Simulation summary

r²SCAN gives Ga5AlPNAs4 (Cm) a mean atomic volume of 20.1 Å^3/atom.
r²SCAN gives Pb2Si2GeC3 (Amm2) (remark: doubtful: the cell and its end members may not have kept one structure) a ΔE_mix vs. Amm2 PbSiGe₂ and Amm2 PbSiC₂ of 57.99 meV/atom.
MACE-MPA-0 (machine-learned potential) gives the (0 1 0) PbCd₂Se₃ surface (C2/c, monoclinic) (6.2 Å film) a specific surface energy of 0.32 J/m2.
HSE06 predicts that the (0 1 0) Sn₅Se₅S surface (C2/m, monoclinic) (8.7 Å film) has a calculated E_gap of 0.00 eV.
PBEsol predicts that VSnO₂ (R3̄m, rhombohedral) has a mean density of states in a window of roughly ±0.4 eV centred on E_F of 0.717 states/eV per atom, a spin polarization around the Fermi energy of 80.91 % and a largest single-site spin moment (m_max) of 1.513 μB.
r²SCAN gives the (010) surface of Au2Al (Cmc21) (17.7 Å film) a mean density of states in a window of roughly ±0.2 eV centred on E_F of 0.289 states/eV per atom.
SCAN+rVV10 gives Ag₂AlGaTe₄ (Pc, monoclinic) a mean density of states in a window of roughly ±0.4 eV centred on E_F of 0.100 states/eV per atom.
GAM gives Pd₁₂Au₃Sb (P4/mmm, tetragonal) a mean density of states in a window of roughly ±0.4 eV centred on E_F of 1.046 states/eV per atom.
SevenNet-0 (machine-learned potential) gives Sr₃Ca₃Sn₁₀ (C2, monoclinic) a bulk modulus K of 29 GPa.
PBEsol gives Ge5Si (C2/m) a shear sound speed (polycrystalline) of 3.276 km s⁻¹ and a θ_D from the mean sound velocity of 383.1 K.
HSE06 gives MgSnCoF₆ (P312, trigonal) a cell length a of 5.337 Å, a c of 5.141 Å, a ρ of 4.137 g/cc, a mean nearest-neighbor separation of 2.052 Å and a shortest nearest-neighbor distance of 1.997 Å.
PBEsol predicts that the (1 1 0) IrCoCuAl surface (F4̄3m, cubic) (8.2 Å film) has a net magnetization of 0.36 μB/atom.
HSE06 predicts that the (0 1 0) Bi₄SeTe₅ surface (C2/m, monoclinic) (8.7 Å film) has a calculated E_gap of 0.56 eV.
HSE06 gives a (10-11) film of Pt2B (about 10 Å thick) a calculated E_gap of 0.00 eV.
LDA gives the (100) surface of Ni3B (Cmcm) (6.8 Å film) (remark: doubtful: it includes the strain energy of another functional's geometry) a specific surface energy of 3.21 J/m2.
HSE06 gives the (100) surface of Ag3AsS4 (I-42m) (5.6 Å film) a calculated E_gap of 2.68 eV.
PBEsol predicts that a neutral Ag-on-Cu antisite defect (Ag(Cu)) (next to 2 Ag, 4 Cu, 2 Ni and 4 Sn) in NiAg₅Cu₆Sn₄ (Pm, monoclinic) (32-atom cell) has a mean density of states in a window of roughly ±0.4 eV centred on E_F of 0.310 states/eV per atom.
Experiment gives Sn (I41/amd) a mean surface energy of 0.685 J/m² (in Sn vapour, wire stretching). PBEsol gives the (0 0 1) bct elemental tin surface (I4/mmm, tetragonal) (16.9 Å film) a specific surface energy of 0.49 J/m2.
HSEsol predicts that BaSrMnO₄ (I4mm, tetragonal) has a calculated largest gap near E_F of 2.196 eV, a calculated gap between the highest occupied and lowest unoccupied levels of 2.196 eV and a largest single-site spin moment (m_max) of 2.677 μB.
HSE03 gives the (1 0 0) trinickel silicide surface (I4/mmm, tetragonal) (5.2 Å film) a mean density of states in a window of roughly ±0.2 eV centred on E_F of 0.779 states/eV per atom.
HSE12s gives the (1 0 0) AgIn₅Sb surface (I4mm, tetragonal) (8.2 Å film) (remark: doubtful: the cells may differ in a second way, such as a distortion that only some of them made, so their differences needn't come from the stated change) a mean density of states in a window of roughly ±0.2 eV centred on E_F of 0.428 states/eV per atom.
HSE06 predicts that a neutral Zn vacancy (V(Zn)) (site 4 of 4) in CdZn₄Te₅ (Cm, monoclinic) (30-atom cell) has a calculated largest gap near E_F of 1.956 eV, a calculated gap between the highest occupied and lowest unoccupied levels of 0.000 eV and a largest single-site spin moment (m_max) of 0.000 μB.
AM05 predicts that a Cd-on-Ag substitution (Cd(Ag)) in AgC₂N₂H₄S (P1̄, triclinic) (1 in 6) (remark: doubtful: it includes the strain energy of another functional's geometry) has an energy of substitution of 0.69 eV.
LDA gives a (100) film of CoSn2 (about 13 Å thick, with Zr for the outermost Sn) a work function Φ of 3.17 eV.